crystal & space group & method & remark & result \\
\hline
K$_{2}$SrBe$_{2}$F$_{8}$ & R$\bar{3}$m, #166 & r2SCAN meta-GGA & - & calculated band gap E$_{g}$ 8.36 eV \\
Fe$_{2}$GeO$_{5}$ & I4$_{1}$/amd, #141 & r2SCAN+U & - & largest atomic magnetic moment 4.02 μ_B; magnetisation μ$_{0M}$ 0.00 T; energy change from FM to the most stable non-FM ordering -59.3 meV per magnetic atom \\
Hf$_{2}$NbV$_{6}$ & I4$_{1}$/amd, #141 & DFT (PBE) & - & net spin moment 0.00 Bohr magnetons per atom \\
YRh2Pb & Fm-3m & DFT (PBEsol) & - & mass density 11.39 g cm⁻³; total DOS at the Fermi energy 1.26 per eV per atom \\
ordered Ba$_{0.5}$Sr$_{0.5}$AgP & Pmma, #51 & HSEsol & - & net spin moment 0.00 Bohr magnetons per atom \\
CdMnO$_{2}$ & P4/mmm, #123 & r2SCAN+U & - & largest atomic magnetic moment 4.35 μ_B; magnetisation μ$_{0M}$ 0.00 T; energy change from FM to the most stable non-FM ordering -28 meV per magnetic atom \\
LiCu$_{2}$FeO$_{4}$ & C2/c, #15 & r2SCAN meta-GGA & - & mass density 5.55 g cm⁻³; atomisation energy per atom 4.45 eV atom⁻¹ \\
Ca$_{3}$Al$_{2}$Te$_{2}$O$_{12}$ & P1, #1 & r2SCAN meta-GGA & - & mass density 4.86 g cm⁻³; formation energy ΔE$_{cp}$ relative to the most competing phases 70 meV/atom; atomisation energy per atom 5.18 eV atom⁻¹ \\
RbWF6 & P42/mcm & DFT (PBE) & - & mean atomic volume 19.7 Å^3/atom \\
Lu$_{2}$Pt$_{2}$In & P4/mbm, #127 & r2SCAN meta-GGA & - & ΔE$_{f}$ -1.18 eV atom⁻¹ \\
RbBi$_{3}$O$_{4}$Cl$_{2}$ & Amm2, #38 & HSE06 hybrid DFT & - & calculated band gap E$_{g}$ 3.56 eV \\
LiBe(SO$_{4}$)F & Cc, #9 & r2SCAN meta-GGA & - & ΔE$_{f}$ -2.26 eV atom⁻¹ \\
CaCN$_{2}$ & R$\bar{3}$m, #166 & HSE06 hybrid DFT & - & net spin moment 0.00 Bohr magnetons per atom \\
K$_{3}$Tb(PO$_{4}$)$_{2}$ & P2$_{1}$/m, #11 & r2SCAN meta-GGA & 4f moments left out & net spin moment 0.00 Bohr magnetons per atom \\
K$_{6}$RuAs$_{4}$ & P6$_{3}$mc, #186 & r2SCAN meta-GGA & - & mass density 2.87 g cm⁻³; atomisation energy per atom 2.55 eV atom⁻¹ \\
LiLaB$_{2}$O$_{5}$ & C222$_{1}$, #20 & PBEsol, quasi-harmonic to first order & - & mean linear thermal expansivity at room temperature calculated with the PBEsol functional 13.2 ×10⁻⁶ K⁻¹; PBEsol mean coefficient of linear thermal expansion (CLTE) between 300 and 1000 K 15.1 ×10⁻⁶ K⁻¹; PBEsol Grüneisen parameter γ at room temperature 1.26 \\
TiNi5 & P6/mmm & DFT (PBE) & - & calculated band gap E$_{g}$ 0.00 eV \\
ScNb$_{4}$B$_{6}$ & Cmmm, #65 & r2SCAN meta-GGA & - & ΔE$_{f}$ -0.86 eV atom⁻¹ \\
Heusler CuAuZn2 & Fm-3m & DFT (PBE) & - & net spin moment 0.00 Bohr magnetons per atom \\
CsTmO$_{2}$ & P6$_{3}$/mmc, #194 & r2SCAN meta-GGA & - & ΔE$_{f}$ -2.95 eV atom⁻¹ \\
ErCl$_{3}$ & Cmcm, #63 & HSE06 hybrid DFT & 4f levels left out & calculated band gap E$_{g}$ 4.99 eV \\
LiGaI$_{3}$ & C2/m, #12 & r2SCAN+rVV10 & - & ΔE$_{f}$ -0.88 eV atom⁻¹ \\
Cr$_{3}$SnO$_{6}$ & R$\bar{3}$, #148 & r2SCAN+U & - & mean atomic volume 12.1 Å^3/atom \\
K$_{2}$PtSe$_{2}$ & Immm, #71 & HSE06 hybrid DFT & - & calculated E$_{g}$ (direct) 2.62 eV \\